Computed values

At the r2SCAN level, Sn₃Li₄S₈ (space group R3̄m, rhombohedral) shows a calculated density of 3.49 g/cm^3, a decomposition energy (negative if stable) of 13 meV per atom and a cohesive energy of 3.58 eV per atom.
At the r2SCAN level, Rh₅V₂Ge (space group Cmmm, orthorhombic) shows a calculated density of 10.48 g/cm^3, a decomposition energy (negative if stable) of -3 meV per atom, a cohesive energy of 5.54 eV per atom and a DOS at the Fermi level of 0.78 per eV per atom.
At the r2SCAN+rVV10 level, AgAlSeS (space group Cc) shows a calculated density of 4.53 g/cm^3, a decomposition energy (negative if stable) of 3 meV per atom and a cohesive energy of 3.98 eV per atom.
According to r2SCAN+rVV10, In₄CdSb₄S (space group Imm2, orthorhombic) has a calculated density of 5.56 g/cm^3, a decomposition energy (negative if stable) of 34 meV per atom and a cohesive energy of 2.90 eV per atom.
At the r2SCAN level, ordered InTe₀.₅Se₀.₅ (space group P6̄m2, hexagonal) shows a calculated density of 5.33 g/cm^3, a decomposition energy (negative if stable) of 20 meV per atom and a cohesive energy of 2.96 eV per atom.
At the r2SCAN level, GaTa₁₆C₈As₇ (space group P6̄m2, hexagonal) shows a calculated density of 13.12 g/cm^3, a decomposition energy (negative if stable) of 24 meV per atom, a cohesive energy of 7.24 eV per atom and a DOS at the Fermi level of 0.29 per eV per atom.
According to B3LYP, Zr₈MgPb₇O₂₄ (space group P1, triclinic) has a calculated density of 7.17 g/cm^3 and a decomposition energy (negative if stable) of 76 meV per atom.
At the r2SCAN level, Co₃TlS₃ (space group P6₃/m, hexagonal) (spin polarization neglected) shows a calculated density of 6.45 g/cm^3, a cohesive energy of 3.81 eV per atom and a DOS at the Fermi level of 1.222 per eV per atom.
According to r2SCAN, Ir₃Ru₄ (space group P6₃/m, hexagonal) has a calculated density of 16.87 g/cm^3, a decomposition energy (negative if stable) of 16 meV per atom, a cohesive energy of 6.67 eV per atom and a DOS at the Fermi level of 0.74 per eV per atom.
At the HSE06 level, FeHoO₃ (space group Pnma, orthorhombic) shows a calculated density of 8.05 g/cm^3 and a decomposition energy (negative if stable) of 4 meV per atom. Experiment gives it a density of 7.956 g/cm³ (single crystal, X-ray density, X-ray diffraction).
At the r2SCAN+U level, Mn2Fe3W(PO4)6 (space group R3) shows a calculated density of 3.81 g/cm^3 and a decomposition energy (negative if stable) of 15 meV per atom.
At the r2SCAN+rVV10 level, Rh₃Cr₂ (space group I4/mmm, tetragonal) shows a calculated density of 10.25 g/cm^3, a decomposition energy (negative if stable) of 24 meV per atom, a cohesive energy of 5.11 eV per atom and a DOS at the Fermi level of 1.01 per eV per atom.
According to r2SCAN, AuSi (space group Cmcm) has a calculated density of 8.49 g/cm^3, a decomposition energy (negative if stable) of 1 meV per atom, a cohesive energy of 4.06 eV per atom and a DOS at the Fermi level of 0.04 per eV per atom.
According to r2SCAN+rVV10, Al₃AgAs₂Te₂ (space group P4̄m2, tetragonal) has a calculated density of 4.69 g/cm^3, a decomposition energy (negative if stable) of 33 meV per atom and a cohesive energy of 3.66 eV per atom.
According to r2SCAN, Ga₅Ni₂Sc₅ (space group C2/m, monoclinic) has a calculated density of 5.51 g/cm^3, a decomposition energy (negative if stable) of 34 meV per atom, a cohesive energy of 4.29 eV per atom and a DOS at the Fermi level of 0.71 per eV per atom.
At the r2SCAN+rVV10 level, Hg2SiTe4 (space group I-4) shows a calculated density of 6.96 g/cm^3, a decomposition energy (negative if stable) of -20 meV per atom and a cohesive energy of 2.48 eV per atom.
At the r2SCAN level, W₂₃PdN₄₈ (space group C222, orthorhombic) shows a calculated density of 5.59 g/cm^3, a decomposition energy (negative if stable) of 280 meV per atom and a cohesive energy of 5.97 eV per atom.
At the r2SCAN level, InAsO4 (space group Pbcn) shows a calculated density of 6.37 g/cm^3 and a cohesive energy of 4.37 eV per atom.
At the r2SCAN level, Sn₃RhCa₃ (space group C2/m, monoclinic) shows a calculated density of 5.13 g/cm^3, a decomposition energy (negative if stable) of 2 meV per atom, a cohesive energy of 3.82 eV per atom and a DOS at the Fermi level of 0.45 per eV per atom.
At the r2SCAN+rVV10 level, pyrite-type RhTe₂ shows a calculated density of 8.78 g/cm^3, a decomposition energy (negative if stable) of 25 meV per atom, a cohesive energy of 4.06 eV per atom and a DOS at the Fermi level of 0.65 per eV per atom. Experimentally, it has a density of 8.84 g/cm³ (pyrite, polycrystal).
At the r2SCANh level, half-Heusler BiNiHo shows a calculated density of 11.01 g/cm^3 and a decomposition energy (negative if stable) of -76 meV per atom.
According to r2SCAN, HfTi4N4 (space group I4/m) has a calculated density of 7.18 g/cm^3, a decomposition energy (negative if stable) of 48 meV per atom, a cohesive energy of 6.69 eV per atom and a DOS at the Fermi level of 0.48 per eV per atom.
According to r2SCAN+rVV10, Ag2GeS3 (space group Cmc21) has a calculated density of 4.85 g/cm^3, a decomposition energy (negative if stable) of 13 meV per atom and a cohesive energy of 3.55 eV per atom. When Ag2GeS3 (Cmc21) is measured, the density is 4.82 g/cm³ (orthorhombic, experimental).
According to r2SCAN+rVV10, GeMo₄S₈ (space group F4̄3m, cubic) has a calculated density of 5.13 g/cm^3, a decomposition energy (negative if stable) of 70 meV per atom and a cohesive energy of 4.90 eV per atom.